Calculated properties

1. InSe (indium monoselenide) [C2/m]: HSE06 calculated energy band gap 1.39 eV [expt.: InSe (γ (InSe-I)): band gap 1.27 eV (298 K)]